Formula, System, Functional, Remark, Thermochemical threshold energy at 0 K [eV]
gas-phase DEA reaction MoCl₂(CO)₃ + e⁻ → MoCl(CO)₃⁻ + Cl, -, B2GP-PLYP-D3(BJ)//ωB97X-D3(BJ), not checked against measurements; a ground state's spin is unsure, -0.64
gas-phase dissociative electron attachment e⁻ + n-C4F9 → CF3CF2CF2CF⁻ + F, parent molecule: nonafluorobutyl radical, ωB97M-V//ωB97X-D3(BJ), not checked against measurements, 2.61
gas-phase dissociative electron attachment e⁻ + Hdmap → CH2NMe2⁻ + CH3CHOH, parent molecule: 1-dimethylamino-2-propanol, ωB97M-V//ωB97X-D3(BJ), not checked against measurements, 3.67
the gas-phase ion-pair formation e⁻ + Ti(SiH3)Cl3 → Ti(SiH3)Cl2⁺ (rearranged) + Cl⁻ + e⁻, -, PBE0-D3(BJ)//ωB97X-D3(BJ), not checked against measurements, 8.42
gas-phase dissociative electron attachment e⁻ + La(iPr-fmd)2 → La(iPr-fmd)⁻ + iPr-fmd, "iPr-fmd: N,N'-diisopropylformamidinato", ωB97M-V//ωB97X-D3(BJ), not checked against measurements, 4.48
the gas-phase dissociative ionization e⁻ + W(PF3)3 → W(PF3)2⁺ + PF3 + 2 e⁻, -, PBE0-D3(BJ)//ωB97X-D3(BJ), not checked against measurements; a ground state's spin is unsure, 10.06
gas-phase dissociative ionization e⁻ + MoCl5(SMe2) → MoCl5⁺ + Me2S + 2 e⁻, -, B2GP-PLYP-D3(BJ)//ωB97X-D3(BJ), not checked against measurements, 9.87
the gas-phase dissociative electron attachment e⁻ + CH2SH → HSCH + H⁻, parent molecule: sulfanylmethyl radical, r²SCAN-D4//ωB97X-D3(BJ), not checked against measurements, 3.24
gas-phase DEA reaction ScCl₂I + e⁻ → ScClI⁻ + Cl, -, PBE0-D3(BJ)//ωB97X-D3(BJ), not checked against measurements, 3.55
gas-phase dissociative ionization e⁻ + SiMe3F → SiMe3⁺ + F + 2 e⁻, -, ωB97M-V//ωB97X-D3(BJ), not checked against measurements, 12.98
gas-phase dissociative ionization e⁻ + AlH(NHtBu) → Al(NHtBu) + H⁺ + 2 e⁻, -, r²SCAN-D4//ωB97X-D3(BJ), not checked against measurements, 15.62
the gas-phase dissociative electron attachment e⁻ + CF3CH2CH3 → CF3CH2CH2⁻ + H, "parent molecule: 1,1,1-trifluoropropane", CCSD(T)//ωB97X-D3(BJ), not checked against measurements, 3.78
gas-phase dissociative ionization e⁻ + Ga(allyl)Me → GaMe⁺ + allyl + 2 e⁻, -, CCSD(T)//ωB97X-D3(BJ), not checked against measurements, 8.67
gas-phase DEA channel Mo(CO)₂(NO) + e⁻ → Mo(CO)₂ + NO⁻, -, B2GP-PLYP-D3(BJ)//ωB97X-D3(BJ), not checked against measurements; spin-contaminated; a ground state's spin is unsure, 2.52
the gas-phase ion-pair formation e⁻ + FeCpCl(CO) → FeCpCl⁻ + CO⁺ + e⁻, -, B2GP-PLYP-D3(BJ)//ωB97X-D3(BJ), not checked against measurements; a ground state's spin is unsure, 13.05
gas-phase DEA reaction IrOCl₃ + e⁻ → IrOCl₂⁻ + Cl, -, r²SCAN-D4//ωB97X-D3(BJ), not checked against measurements, -0.39